| compound | space group | method | volume per atom [Å^3/atom] |
|---|---|---|---|
| LaYMoO6 | Aea2 | r2SCAN+rVV10 | 13.7 |